PET-OMat-S (machine-learned potential) gives TiMoSi4 [F222] (+3% uniaxial strain along [001]) an atomic volume of 14.0 Å³ per atom.